When the N_C defect (next to 3 Si and 1 W) in WSi5C6 (P2) (substitution level 1/12) is calculated with HSE06, the density of states within about 0.4 eV of the Fermi energy is 0.283 states/eV per atom.
When damiaoite (PtIn2) is calculated with vdW-DF3-opt2, the density of states within about 0.4 eV of the Fermi energy is 0.425 states/eV per atom.
We ran LDA (VWN) on Sc4Pd2AgIn (C2/m) and found that its density of states within about 0.4 eV of the Fermi energy is 0.834 states/eV per atom.
We ran HSE06 on Nb substituting for Ta (next to 6 Ir, 5 Si and 4 Ta) in ZrTa3Ir4Si4 (Pm) (1 in 6) and found that its density of states within about 0.4 eV of the Fermi energy is 0.292 states/eV per atom.
We ran GGA-PBEsol on the neutral V_C defect (site 4 of 4) in WMo3C2 (P2) (periodic cell with 24 atoms) and found that its density of states within about 0.4 eV of the Fermi energy is 0.557 states/eV per atom.
We ran vdW-DF2 on the W_Rh defect (12-fold site) in Rh2Al5 (P63/mmc) (substitution level 1/8) and found that its density of states within about 0.4 eV of the Fermi energy is 0.312 states/eV per atom.
When a neutral Nb vacancy in Nb2Ni3Si (R-3m) (24-atom cell) is calculated with MS-B86bl, the density of states within about 0.4 eV of the Fermi energy is 0.979 states/eV per atom.
We ran r²SCAN on the Cd_Al defect (8-fold site) in NbCo2Al3 (P4/mmm) (substitution level 1/12) and found that its density of states within about 0.4 eV of the Fermi energy is 0.474 states/eV per atom.